compound  symmetry  functional  energy relative to competing phases [meV per atom]
ZnIn2SnO6  R3, rhombohedral  r²SCAN+rVV10  34